Calculated properties

compound; system; method; remark; spin-up resistance-area product [fΩ m²]; spin-down specific resistance [fΩ m²]
C54 TiSi2 (101) twin boundary with Co substituting for Si; 1.24 solute atoms per nm², with a the shortest axis and c the longest; PBEsol + Landauer transport; "the same calculation in r2SCAN missed its lab check on pure metals' clean boundaries; what a magnetic solute adds depends strongly on the functional; the functionals differ on the solute's moment; may not be converged"; 2.16; 2.35
(43-74) twin interface in WC-type TaN; -; PBEsol + Landauer transport; "the same calculation in r2SCAN missed its lab check on pure metals' clean boundaries; a lower structure may exist; sensitive to the cell, as the crystal has few channels; its magnetic state is unsure"; 49.4; 49.4
Σ9(221)[1-10] STGB in CsCl-type NiAl with Mn substituted for Al; 4.06 solute atoms per nm²; PBEsol + Landauer transport; "the same calculation in r2SCAN missed its lab check on pure metals' clean boundaries; a lower structure may exist; the functionals differ widely on the added resistance; what a magnetic solute adds depends strongly on the functional; may not be converged"; 2.31; 2.50
Mn at the (11-24)[1-100] symmetric tilt grain boundary in hcp Ru; substituting for Ru, 3.1 solute atoms per nm²; LDA + Landauer transport; "the same calculation in r2SCAN missed its lab check on pure metals' clean boundaries; what a magnetic solute adds depends strongly on the functional; may not be converged"; 1.29; 1.38